Computed values

crystal; system; method; remark; ionization potential [eV]
W2Mo2S5Se3; sheet, +2.4% uniaxial strain in its plane, at right angles to a shortest lattice vector; HSE06@PBE; doubtful; 5.5
HfSeO; sheet, ε_biax = +0.5% in plane; rVV10; doubtful; 4.0